First-principles data

bare Cu(111), Si2Cl6 adsorbed on a full inhibitor layer of butanethiol (bound by BuSH → C4H9S* + ½ H2; 6.1 per nm²), less one molecule per cell,, 1.48 nm² cell by r2SCAN+rVV10 → smallest separation between an Cl atom of the molecule and an H atom of an inhibitor 2.92 Å, height of the precursor's Si relative to the undisturbed layer's topmost non-H atom 3.0 Å, net charge of the adsorbed molecule by Bader charge analysis 0.01 e
bare Pt(111) slab, MoCl5 adsorbed on a full inhibitor layer of trimethoxy(propyl)silane (bound by Si(nPr)(OMe)3 → SiC6H15O3* + ½ H2; 1.8 per nm²), 1.67 nm² supercell by r2SCAN+rVV10 (remark: it binds more strongly between the inhibitors; the adsorbed precursor is ionized, so this holds only at about one per cell) → smallest separation between an Cl atom of the molecule and an H atom of an inhibitor 2.72 Å, height of the precursor's Mo relative to the undisturbed layer's topmost non-H atom 1.2 Å, net charge of the adsorbed molecule by Bader charge analysis -0.74 e
bare Mo(110), MoCl5 adsorbed on a full inhibitor layer of pivalic acid (bound by tBuCOOH → C5H9O* + O* + ½ H2; 2.6 per nm²), 1.54 nm² cell by r2SCAN+rVV10 (remark: it binds more strongly between the inhibitors; the adsorbed precursor is ionized, so this holds only at about one per cell) → smallest separation between an Cl atom of the molecule and an H atom of an inhibitor 2.62 Å, height of the precursor's Mo relative to the undisturbed layer's topmost non-H atom 2.8 Å, net charge of the adsorbed molecule by Bader charge analysis -0.61 e
amorphous Al$_{2}$O$_{3}$ surface with an OH density of 7.2 nm⁻², MoCl5 adsorbed on a full inhibitor layer of butanoic acid (bound by nPrCOOH + OH* → C4H7O2* + H2O; 4.5 per nm²), 1.11 nm² supercell by r2SCAN+rVV10 (remark: one patch of a glass that a learned potential made; the slab has a lower form) → smallest separation between an Cl atom of the molecule and an H atom of an inhibitor 2.89 Å, height of the precursor's Mo relative to the undisturbed layer's topmost non-H atom 1.2 Å, net charge of the adsorbed molecule by Bader charge analysis -0.10 e
amorphous SiO$_{2}$ surface with an OH density of 4.1 nm⁻², dichlorobis(cyclopentadienyl)hafnium adsorbed on a full inhibitor layer of acetic acid (bound by AcOH + OH* → C2H3O2* + H2O; 3.4 per nm²), 1.45 nm² supercell by r2SCAN+rVV10 (remark: one patch of a glass that a learned potential made; the slab has a lower form) → smallest separation between an Cl atom of the molecule and an H atom of an inhibitor 2.65 Å, height of the precursor's Hf relative to the undisturbed layer's topmost non-H atom 0.9 Å, net charge of the adsorbed molecule by Bader charge analysis 0.02 e
amorphous Si3N4 with 4.3 NH2 and 4.3 NH per nm², dichlorobis(cyclopentadienyl)hafnium adsorbed on a full inhibitor layer of acetic acid (bound by AcOH + NH2* → C2H3O2* + NH3; 4.3 per nm²), 1.16 nm² cell by r2SCAN+rVV10 (remark: one patch of a glass that a learned potential made; the slab has a lower form) → smallest separation between an Cl atom of the molecule and an H atom of an inhibitor 2.72 Å, height of the precursor's Hf relative to the undisturbed layer's topmost non-H atom 1.6 Å, net charge of the adsorbed molecule by Bader charge analysis 0.02 e
TiN(100) (clean surface), MoCl5 adsorbed on a full inhibitor layer of methanethiol (bound by MeSH → CH3S* + ½ H2; 6.2 per nm²), less one molecule per cell,, 1.78 nm² supercell by r2SCAN+rVV10 (remark: it binds more strongly between the inhibitors; its electronic state is in doubt; the adsorbed precursor is ionized, so this holds only at about one per cell) → smallest separation between an Cl atom of the molecule and an H atom of an inhibitor 2.64 Å, height of the precursor's Mo relative to the undisturbed layer's topmost non-H atom 3.1 Å, net charge of the adsorbed molecule by Bader charge analysis -0.75 e
bare Ru(0001) slab, MoCl5 adsorbed on a full inhibitor layer of butylphosphonic acid (bound by BuPO3H2 → PC4H10O3* + ½ H2; 5.7 per nm²), less one molecule per cell,, 1.57 nm² supercell by r2SCAN+rVV10 (remark: the adsorbed precursor is ionized, so this holds only at about one per cell; the reference layer relaxed to a lower form) → smallest separation between an Cl atom of the molecule and an H atom of an inhibitor 2.76 Å, height of the precursor's Mo relative to the undisturbed layer's topmost non-H atom 0.8 Å, net charge of the adsorbed molecule by Bader charge analysis -0.75 e
bare W(110) slab, HfCl4 adsorbed on a full inhibitor layer of diethyl sulfide (bound by Et2S → C2H5S* + C2H5*; 2.7 per nm²), 1.48 nm² supercell by r2SCAN+rVV10 → smallest separation between an Cl atom of the molecule and an H atom of an inhibitor 2.84 Å, height of the precursor's Hf relative to the undisturbed layer's topmost non-H atom 2.0 Å, net charge of the adsorbed molecule by Bader charge analysis -0.06 e
Cu$_{2}$O(100) with a bridging OH density of 5.6 nm⁻², as a model of the native oxide on Cu, MoCl5 adsorbed on a full inhibitor layer of aniline (bound by aniline + OH* → C6H6N* + H2O; 4.2 per nm²), less one molecule per cell,, 1.43 nm² supercell by r2SCAN+rVV10 (remark: the adsorbed precursor is ionized, so this holds only at about one per cell) → smallest separation between an Cl atom of the molecule and an H atom of an inhibitor 2.49 Å, shortest Cl–H distance between the molecule and the surface (Cl in the molecule, H in the surface) 2.20 Å, height of the precursor's Mo relative to the undisturbed layer's topmost non-H atom -0.9 Å, net charge of the adsorbed molecule by Bader charge analysis -0.89 e
H-passivated Si(100)-2×1 with each dimer atom bonded to one H, MoCl5 adsorbed on a full inhibitor layer of butylphosphonic acid (bound by BuPO3H2 + H* → PC4H10O3* + H2; 5.1 per nm²), less one molecule per cell,, 1.18 nm² supercell by r2SCAN+rVV10 → smallest separation between an Cl atom of the molecule and an H atom of an inhibitor 2.59 Å, height of the precursor's Mo relative to the undisturbed layer's topmost non-H atom 1.0 Å
wurtzite-type CoO(0001) surface with a bridging OH coverage of 5.7 nm⁻² (model of the native oxide of Co), MoCl5 adsorbed on a full inhibitor layer of aniline (bound by aniline + OH* → C6H6N* + H2O; 3.6 per nm²), 1.40 nm² supercell by r2SCAN+rVV10 (remark: it binds more strongly between the inhibitors; the adsorbed precursor is ionized, so this holds only at about one per cell) → smallest separation between an Cl atom of the molecule and an H atom of an inhibitor 2.45 Å, shortest Cl–H distance between the molecule and the surface (Cl in the molecule, H in the surface) 2.33 Å, height of the precursor's Mo relative to the undisturbed layer's topmost non-H atom -0.3 Å, net charge of the adsorbed molecule by Bader charge analysis -0.88 e
amorphous MoO3 with 4.1 OH per nm² (a model of molybdenum's native oxide), HfCl4 adsorbed on a full inhibitor layer of butylphosphonic acid (bound by BuPO3H2 + OH* → PC4H10O3* + H2O; 3.4 per nm²), less one molecule per cell,, 1.46 nm² cell by r2SCAN+rVV10 (remark: one patch of a glass that a learned potential made; the reference layer relaxed to a lower form) → smallest separation between an Cl atom of the molecule and an H atom of an inhibitor 2.02 Å, shortest Hf–O distance between the molecule and the surface (Hf in the molecule, O in the surface) 2.31 Å, smallest separation between an Hf atom of the molecule and an O atom of an inhibitor 2.11 Å, height of the precursor's Hf relative to the undisturbed layer's topmost non-H atom -2.3 Å, net charge of the adsorbed molecule by Bader charge analysis -0.04 e
pristine C54-TiSi$_{2}$(001), MoCl5 adsorbed on a full inhibitor layer of butanethiol (bound by BuSH → C4H9S* + H*; 5.1 per nm²), 1.57 nm² supercell by r2SCAN+rVV10 (remark: the adsorbed precursor is ionized, so this holds only at about one per cell; the slab has a lower form) → smallest separation between an Cl atom of the molecule and an H atom of an inhibitor 2.64 Å, height of the precursor's Mo relative to the undisturbed layer's topmost non-H atom 1.8 Å, net charge of the adsorbed molecule by Bader charge analysis -0.69 e
hydroxylated monoclinic ZrO2(-111), with 4.5 bridging OH per nm², MoCl5 adsorbed on a full inhibitor layer of (dimethylamino)trimethylsilane (bound by SiMe3(NMe2) + H* → SiC3H9* + C2H7N; 3.0 per nm²), 1.33 nm² cell by r2SCAN+rVV10 → smallest separation between an Cl atom of the molecule and an H atom of an inhibitor 2.83 Å, height of the precursor's Mo relative to the undisturbed layer's topmost non-H atom 2.8 Å, net charge of the adsorbed molecule by Bader charge analysis -0.02 e
bare Co(0001) slab, HfCl4 adsorbed on a full inhibitor layer of 3-hexyne (bound by hexyne → C6H9* + ½ H2; 3.4 per nm²), 1.47 nm² supercell by r2SCAN+rVV10 → smallest separation between an Cl atom of the molecule and an H atom of an inhibitor 2.87 Å, height of the precursor's Hf relative to the undisturbed layer's topmost non-H atom 2.5 Å, net charge of the adsorbed molecule by Bader charge analysis 0.01 e
amorphous Ta$_{2}$O$_{5}$ surface with an OH density of 4.7 nm⁻², MoCl5 adsorbed on a full inhibitor layer of (dimethylamino)trimethylsilane (bound by SiMe3(NMe2) + H* → SiC3H9* + C2H7N; 3.9 per nm²), 1.27 nm² supercell by r2SCAN+rVV10 (remark: one patch of a glass that a learned potential made; the slab has a lower form) → smallest separation between an Cl atom of the molecule and an H atom of an inhibitor 2.81 Å, height of the precursor's Mo relative to the undisturbed layer's topmost non-H atom 1.4 Å, net charge of the adsorbed molecule by Bader charge analysis -0.02 e